DFT results

[r2SCAN] GdLuO3 (space group Pnma): volume = 13.8 Å³ per atom
[r2SCAN] ZnGeF6 (space group R-3): volume = 11.8 Å³ per atom